EAM (force field) predicts that CoMo$_2$ (No. 225) (remark: doubtful: the cell is unstable against strain in DFT) has a bulk modulus of 160 GPa.
LDA predicts that Ta$_2$SSe$_3$ (No. 160) (+3% biaxial strain in the (0001) plane) (remark: doubtful) has a density of states within about 0.4 eV of the Fermi level of 0.617 states/eV per atom.
PET-MAD-S 1.6+D3(BJ) (machine-learned potential) gives GeSiC$_2$ (No. 160) a volume of 11.0 Å³/atom.
PBEsol gives Sn5Ge11 (Pmm2) (+0.75% biaxial strain in the (010) plane) a density of states within about 0.4 eV of the Fermi level of 0.078 states/eV per atom, an energy relative to the unstrained cell of 1.103 meV/atom and a mean in-plane stress, positive in tension of 0.864 GPa.
PET-OMat-S (machine-learned potential) gives Pd$_3$Co$_5$Fe$_8$ (No. 35) (+3% biaxial strain in the (001) plane, other dimensions held) an energy relative to the unstrained cell of 25.07 meV/atom and a mean in-plane stress, positive in tension of 10.01 GPa.
revPBE predicts that B$_3$Ta$_3$N$_8$ (No. 6) has a calculated smallest direct gap of 1.432 eV.
MACE-MPA-0 (machine-learned potential) gives Sn$_3$GeSi$_2$N$_8$ (No. 6) (+3% biaxial strain in the (001) plane, other dimensions held) an energy relative to the unstrained cell of 22.49 meV/atom and a mean in-plane stress, positive in tension of 8.074 GPa.
GFN1-xTB (tight binding) gives PbGe$_2$Si$_5$ (No. 160) a bulk modulus of 62 GPa.
LDA predicts that Sc2Se2Te (R3m) has an elastic constant C44 of 14.21 GPa.
vdW-DF-C09 gives NbTi$_3$N$_4$ (No. 221) a density of states within about 0.2 eV of the Fermi level of 0.422 states/eV per atom, a shear modulus (Hill average) of 200.7 GPa, a Young's modulus (Hill average) of 494.7 GPa, an elastic constant C11 of 712.4 GPa, an elastic constant C12 of 106.1 GPa and an elastic constant C44 of 151.4 GPa.
SCAN gives GeSiO$_4$ (No. 216) (on the lattice of SnSiO4) an electron effective mass of 0.36 m_e.
PBEsol predicts that Sc$_2$GeSiO$_7$ (No. 8) (remark: doubtful) has a lattice constant a of 6.412 Å.
PBE predicts that Ti$_2$CN (No. 166) (+3% biaxial strain in the (0001) plane, other dimensions held) has a density of states within about 0.2 eV of the Fermi level of 0.356 states/eV per atom, a mean Fermi velocity of 5.547 10⁵ m/s, an energy relative to the unstrained cell of 32.64 meV/atom and a mean in-plane stress, positive in tension of 17.31 GPa.
PBEsol predicts that Cu$_2$Ni$_3$Co$_2$ (No. 8) (-1.6% uniaxial strain along [001]) has a longest distance from Cu to its first shell of neighbours of 2.526 Å and a mean transverse strain of 0.598 %.
SevenNet-0 (machine-learned potential) gives PtNi3Al4 (Pm) (+1% uniaxial strain along [010]) an energy relative to the unstrained cell of 0.487 meV/atom and a uniaxial stress, positive in tension of 1.234 GPa.
SevenNet-l3i5 (machine-learned potential) predicts that SnSc$_2$CaO$_6$ (No. 148) has a shear modulus (Hill average) of 65.09 GPa, a Young's modulus (Hill average) of 165.7 GPa, an elastic constant C11 of 238.8 GPa, an elastic constant C12 of 93.71 GPa, an elastic constant C13 of 59.95 GPa and an elastic constant C33 of 199.1 GPa.